Formula	Symmetry	System	Method	Remark	Result
Nb4Ni3P8	P-4m2	-	DFT (r2SCAN)	-	near-Fermi-level density of states (DOS, window half-width ≈ 0.4 eV) 0.386 states/eV per atom
W₂TeS₆O₃	Cmmm	-	DFT (r2SCAN)	-	near-Fermi-level density of states (DOS, window half-width ≈ 0.4 eV) 0.416 states/eV per atom
Mg₂Cu₄S₃Te₃	P3m1	-	DFT-PBEsol	-	near-Fermi-level density of states (DOS, window half-width ≈ 0.4 eV) 0.532 states/eV per atom
MoTi₃Nb₂N₆	P4/mmm	keeping the HfTi₃Nb₂N₆ lattice	DFT (r2SCAN)	-	near-Fermi-level density of states (DOS, window half-width ≈ 0.4 eV) 0.522 states/eV per atom
Ti₂Mo₂C₃Si	P6₃/mmc	ε_biax = -2.4% in the (0001) plane	DFT-PBE	-	near-Fermi-level density of states (DOS, window half-width ≈ 0.4 eV) 0.464 states/eV per atom; E_strained − E_unstrained 19.15 meV per atom; average of the two in-plane principal stresses (tension taken as positive) -11.25 GPa
AuCu5Sn6	C2/m	+0.5% uniaxial strain along [100]	DFT-PBEsol	-	near-Fermi-level density of states (DOS, window half-width ≈ 0.4 eV) 0.341 states/eV per atom; E_strained − E_unstrained 0.127 meV per atom; uniaxial stress (tension positive) 0.414 GPa
cubic ReO3	Pm-3m	-	optB88-vdW	-	near-Fermi-level density of states (DOS, window half-width ≈ 0.4 eV) 0.228 states/eV per atom
rhombohedral elemental antimony	-	-	DFT-PBEsol	doubtful	near-Fermi-level density of states (DOS, window half-width ≈ 0.4 eV) 0.183 states/eV per atom